Simulation summary

- SnSiTe [P4/nmm], Se on the Te site, 1 out of 8: rVV10 energy of substitution -0.35 eV
- Ga3Al3As2PSb3 [P31m]: PBE+D3 (remark: doubtful: the gap is so narrow that the bands may be crossed or inverted) calculated E_g (direct) 0.145 eV
- HfTa2C3 [Immm], (010) facet, 4.5-Å-thick slab: optB88-vdW (remark: doubtful: it includes the strain energy of another functional's geometry) surface energy σ 2.12 J m⁻²
- MgZnSSe [P3m1]: DFT (PBEsol) unit-cell parameter a 4.002 angstrom, lattice parameter c 6.499 angstrom